With transition-state theory on ωB97M-V//r2SCAN+rVV10, we obtain for the reaction O-SiH2I* + H2O → O-SiH2(OH)* + HI (co-reactant's ligand exchange; following O-H* + SiH2I2 → O-SiH2I* + HI; the grafted Si is bonded to one O of the surface) on α-cristobalite SiO2(101) with 4.9 single silanols per nm² (1.63 nm² cell) (remark: r2SCAN+rVV10 missed its lab check on barriers) a log10 k (s⁻¹) for barrier crossing from the adsorbed state, 300 °C of 6.5 and a log10 k (s⁻¹) for barrier crossing from the adsorbed state, 400 °C of 7.3.